First-principles data

formula & system & functional & Bader charge q of the cobalt atom [e] & Q_Bader(ligands, total) [e] & Δz(Co), outward positive [Å] & shortest bond distance from the Co atom to the surface [Å] & remaining surface coordination of the Co atom, ligands excluded \\
\hline
CoCl2(10-14) with one added CoCl2 unit & added Co atom (originally bonded to 4 Cl) carrying 1 en (en = ethylenediamine), surface area of 1.49 nm² per cell & r2SCAN+rVV10 & 1.17 & 0.23 & 0.48 & 2.29 & 2 \\